First-principles data

Crystal & Space group & Case & Method & Remark & Result & experiment \\
\hline
hafnium titanate (HfTiO4) & P-3m1 & - & HSEsol & - & theoretical energy gap 3.8 eV & HfTiO4 (orthorhombic, Pbcn): optical gap = 3.42 eV (nanostructure, nanocrystalline sputtered film, allowed indirect transition, optical transmission) \\
AgIn2Sn2 & Fmm2 & - & TPSS & - & formation enthalpy 0.0 eV/atom & - \\
platinum disulfide (PtS2) & - & two-dimensional (2D) nanosheet, on the lattice of PtSe2 & HSE06 & - & theoretical energy gap 2.1 eV & - \\
BaAl4Si3 & P4/mmm & - & PET-MAD-S 1.6 (machine-learned potential) & - & Hill shear modulus 20.66 GPa; Young's modulus (Voigt–Reuss–Hill average) 54.49 GPa; elastic stiffness constant C11 85.26 GPa; elastic stiffness constant C12 44.17 GPa; elastic stiffness constant C13 32.99 GPa; elastic stiffness constant C33 67.33 GPa & - \\
Si2GeC & Cm & -1% uniaxial strain along [010] & LDA & - & atomic volume 14 Å^3/atom & - \\
TaW2MoN4 & P-3m1 & - & MACE-MPA-0 (machine-learned potential) & - & atomic volume 10 Å^3/atom & - \\
Sn3S5Se & P3m1 & - & PET-OMat-S+D3(BJ) (machine-learned potential) & - & atomic volume 23 Å^3/atom & - \\
NbWCN & Pmm2 & - & WC & - & average DOS within approximately ±0.2 eV of the Fermi level 0.116 states/eV per atom & - \\
Ba2PbSnO6 & Fm-3m & - & PBE & - & formation enthalpy -1.9 eV/atom & - \\
MgHfOs2C4 & P4mm & - & RPBE & doubtful: it includes the strain energy of another functional's geometry & formation enthalpy 0.3 eV/atom & - \\
GeSiO4 & Cmmm & +4.5% shear strain between [001] and [010] & HSE06@PBE & - & theoretical energy gap 4.6 eV & - \\
TaNb3P4 & Pmm2 & - & PBEsol & - & formation enthalpy -1.1 eV/atom & - \\
AuCoAs & P-62m & at 2.5 GPa & PBEsol & - & average DOS within approximately ±0.2 eV of the Fermi level 0.964 states/eV per atom; spin polarization P close to the Fermi level -56.80 %; largest single-site spin moment (m_max) 0.856 μ_B & - \\
lanthanum disilicide (LaSi2) & I4/mmm & - & r2SCAN & - & atomic volume 26 Å^3/atom & - \\
MoSeTe & P-6m2 & - & PBE+D3(BJ) & - & atomic volume 22 Å^3/atom & - \\
BAl2AsSb2 & Cm & - & PBEsol & without LO-TO splitting & maximum zone-center phonon frequency (no LO-TO splitting) 583 cm-1 & - \\
NbSiC2 & P-4m2 & - & LDA & - & formation enthalpy 0.2 eV/atom & - \\
lithium orthotitanate (Li4TiO4) & Cmcm & +0.5% uniaxial strain along [001] & HSE03 & - & theoretical energy gap 6.1 eV & - \\
Hf2Ti2MoN5 & I4mm & - & PBEsol & - & average DOS within approximately ±0.2 eV of the Fermi level 0.409 states/eV per atom & - \\
WTaGeSi3 & P4mm & +4.5% shear strain between [100] and [001] & PBE & - & density of states at the Fermi level 0.223 states/eV per atom & - \\
Fe5Co & P-3m1 & -0.8% biaxial strain in the (0001) plane & PBE & - & theoretical energy gap 0.0 eV & - \\
w-BN & P63mc & - & GW (G0W0 from PBE) & - & theoretical energy gap 6.8 eV & BN (hexagonal, P63/mmc): band gap = 6.4 eV (approximate) \\
GaAl2BN4 & Pm & - & r2SCAN & - & formation enthalpy -1.1 eV/atom & - \\
La2Ni2In & P4/mbm & +3% shear strain between [110] and [001] & MACE-MPA-0 (machine-learned potential) & - & strain energy per atom 2.220 meV atom⁻¹; σ_shear 1.040 GPa & - \\
SnSi5C3Ge3 & P3m1 & - & PBE & - & unit-cell parameter a 3.584 Å; c-axis lattice parameter 18.03 Å; D_calc 4.247 g cm⁻³; average nearest-neighbor distance 2.082 Å; minimum first-shell coordination distance d_min of C 1.891 Å; maximum distance from C to its first-shell neighbors 2.139 Å & - \\
InGa5N6 & R3 & +1.6% biaxial strain in the (11-20) plane, other dimensions held & PET-OMat-S (machine-learned potential) & - & strain energy per atom 7.346 meV atom⁻¹; half-trace of the in-plane stress tensor (compression negative) 5.683 GPa & - \\
LaPd2As2 & I4/mmm & +2% biaxial strain in the (001) plane & PET-OMAD-S (machine-learned potential) & - & atomic volume 19 Å^3/atom & - \\
ScGa2BP4 & Pm & at 8 GPa & LDA & - & mh* (harmonic average over directions) 0.576 m_e & - \\
K5AuAs2 & P63/mmc & -0.8% biaxial strain in the (10-10) plane & PBE+D4 & - & theoretical minimum direct band gap 0.513 eV & - \\
Ti3Nb2N5 & R-3m & - & PBEsol & doubtful: it includes the strain energy of another functional's geometry & formation enthalpy -1.9 eV/atom & - \\
Nb4WC5 & R-3m & - & r2SCAN & - & average DOS within approximately ±0.2 eV of the Fermi level 0.436 states/eV per atom & - \\
K2YV5O15 & Cmmm & - & PBE+U & - & largest single-site spin moment (m_max) 0.000 μ_B & - \\